Calculations on a neutral Te-on-Sn antisite in rock-salt SnTe [Fm-3m] (32-atom cell, Sn-rich) with DFT (PBE) (remark: doubtful) yield a formation enthalpy of 1.5 eV. With r2SCAN meta-GGA, we obtain for neutral nitrogen at an interstitial site (N_{i}) in fluorite-type CoSi2 [No. 225] (48-atom cell, chemical potentials of the pure elements) a formation enthalpy of 2.1 eV. With r2SCAN+D3(BJ)-ATM, we obtain for a neutral oxygen-site vacancy (V_{O}) (site 2 of 3) in thortveitite-type O7Si2Y2 (33-atom cell, chemical potentials of the pure elements) a formation enthalpy of 6.2 eV. With DFT (PBE), we obtain for a neutral Al-on-Ru antisite in RuAl2 [I4/mmm] (under -0.5% of biaxial strain in the (001) plane, 27-atom cell, Ru-rich) (remark: doubtful: it includes the strain energy of another functional's geometry) a formation enthalpy of 3.7 eV. Calculations on a neutral germanium-site vacancy (V_{Ge}) (site 3 of 3) in monoclinic Ge3N8Si2Sn [No. 6] (28-atom cell, chemical potentials of the pure elements) with DFT-LDA (remark: doubtful: it includes the strain energy of another functional's geometry) yield a formation enthalpy of 9.6 eV. Calculations on a neutral ruthenium-site vacancy (V_{Ru}) in cubic AlCuRu [No. 216] (24-atom cell, chemical potentials of the pure elements) with DFT (PBE) yield a formation enthalpy of -0.8 eV. Calculations on a neutral In vacancy in InGa3S4 [P3m1] (32-atom cell, from the pure elements) with DFT-LDA (remark: doubtful: it includes the strain energy of another functional's geometry) yield a formation enthalpy of 3.5 eV. Calculations on a neutral magnesium-site vacancy (V_{Mg}) in orthorhombic MgO4Zn3 [No. 38] (32-atom cell, chemical potentials of the pure elements) with MACE-MPA-0 (machine-learned potential) yield a formation enthalpy of 6.5 eV. Calculations on a neutral gallium-on-arsenic antisite (Ga_{As}) in trigonal AsGaInN [No. 156] (36-atom cell, chemical potentials of the pure elements) with PET-OMat-S (machine-learned potential) yield a formation enthalpy of 1.7 eV. With RPBE, we obtain for a neutral tin-on-silicon antisite (Sn_{Si}) (next to 3 Si and 1 Sn) in monoclinic Si2Sn [No. 12] (36-atom host supercell, Sn-rich regime) (remark: doubtful: it includes the strain energy of another functional's geometry) a formation enthalpy of 0.5 eV. With DFT (PBEsol), we obtain for a neutral Bi vacancy in Li3Bi [P63/mmc] (24-atom cell, Li-rich) a formation enthalpy of 0.7 eV. With PET-OMat-S (machine-learned potential), we obtain for a neutral Ni vacancy (site 4 of 4) in Fe2CoNi5 [Pmmm] (32-atom cell, from the pure elements) a formation enthalpy of 1.9 eV. With DFT (PBEsol), we obtain for a neutral tungsten-on-niobium antisite (W_{Nb}) in orthorhombic AsNb2P3W2 [No. 42] (24-atom cell, chemical potentials of the pure elements) a formation enthalpy of 1.4 eV. With PBE+D3(BJ), we obtain for a neutral Ge vacancy (site 2 of 2) in SiGe2N4 [P21/m] (28-atom cell, from the pure elements) (remark: doubtful: it includes the strain energy of another functional's geometry) a formation enthalpy of 9.3 eV. With PET-OMat-S (machine-learned potential), we obtain for a neutral arsenic-site vacancy (V_{As}) in cubic As3Ga4P [No. 215] (32-atom cell, chemical potentials of the pure elements) a formation enthalpy of 3.0 eV. Calculations on neutral hydrogen at an interstitial site (H_{i}) in willemite-II N4Si3 (28-atom cell, chemical potentials of the pure elements) with SevenNet-l3i5 (machine-learned potential) yield a formation enthalpy of 1.3 eV. Calculations on a neutral H interstitial in H2CdO2 [P-3m1] (under +1% of biaxial strain in the (0001) plane (on the ordered crystal's own axes), 45-atom cell, from the pure elements) with DFT-LDA (remark: doubtful: it includes the strain energy of another functional's geometry) yield a formation enthalpy of 0.0 eV. Calculations on a neutral carbon-site vacancy (V_{C}) in tetragonal C2GeSn3 [No. 119] (30-atom cell, chemical potentials of the pure elements) with PET-MAD-S 1.6 (machine-learned potential) yield a formation enthalpy of -0.9 eV. With DFT (PBE), we obtain for a neutral cadmium-site vacancy (V_{Cd}) (site 3 of 4) in monoclinic Cd4SSe2Te [No. 6] (32-atom cell, chemical potentials of the pure elements) a formation enthalpy of 2.9 eV. Calculations on neutral copper at an interstitial site (Cu_{i}) in cubic LuNiP [No. 216] (24-atom cell, chemical potentials of the pure elements) with r2SCAN meta-GGA (remark: doubtful: it includes the strain energy of another functional's geometry) yield a formation enthalpy of 2.3 eV. With DFT (PBEsol), we obtain for a neutral silicon-site vacancy (V_{Si}) in orthorhombic CaSiSr [No. 62] (24-atom cell, chemical potentials of the pure elements) a formation enthalpy of 2.5 eV. With r2SCAN meta-GGA, we obtain for neutral hydrogen at an interstitial site (H_{i}) in rhombohedral AuPd [No. 166] (32-atom host supercell, Au-rich regime) a formation enthalpy of -0.2 eV. With SevenNet-l3i5 (machine-learned potential), we obtain for a neutral Ba vacancy in Ba2BiTaO6 [R-3] (40-atom cell, from the pure elements) a formation enthalpy of 5.9 eV. With DFT (PBEsol), we obtain for a neutral Pb vacancy (site 2 of 3) in Pb3Sn2S3Se2 [Cm] (30-atom cell, from the pure elements) a formation enthalpy of 1.6 eV. With PET-OMAD-S (machine-learned potential), we obtain for a neutral Cu interstitial in HgCdSeTe [Pmm2] (32-atom cell, from the pure elements) a formation enthalpy of 0.9 eV. Calculations on a neutral zinc-site vacancy (V_{Zn}) (site 1 of 4) in monoclinic CdS4SeZn4 [No. 8] (30-atom cell, chemical potentials of the pure elements) with PET-OMat-S (machine-learned potential) yield a formation enthalpy of 3.1 eV. With r2SCAN meta-GGA, we obtain for a neutral Sc interstitial in half-Heusler ScNiSb [F-43m] (24-atom cell, from the pure elements) a formation enthalpy of 2.8 eV. With PBE+D3, we obtain for a neutral sulfur-on-selenium antisite (S_{Se}) in hexagonal SSeSn [No. 186] (biaxially strained by +1.6% in the (0001) plane (ordered-cell indices), supercell of 24 atoms, chemical potentials of the pure elements) a formation enthalpy of -0.2 eV. Calculations on a neutral Ga vacancy (next to 6 Ga and 6 Ge) in Ga3Ge2 [R-3m] (35-atom cell, Ga-rich) with MACE-MPA-0 (machine-learned potential) yield a formation enthalpy of 0.1 eV. With PET-OMAD-S (machine-learned potential), we obtain for a neutral native arsenic interstitial (As_{i}) in trigonal As2In3N [No. 156] (24-atom cell, chemical potentials of the pure elements) a formation enthalpy of 0.9 eV. Calculations on a neutral Zr vacancy in ZrNbC2 [R-3m] (28-atom cell, from the pure elements) with PET-MAD-S 1.6 (machine-learned potential) yield a formation enthalpy of 6.6 eV. With PBE+D3(BJ), we obtain for a neutral Se vacancy in WSSe [P-6m2] (24-atom cell, from the pure elements) a formation enthalpy of 2.8 eV.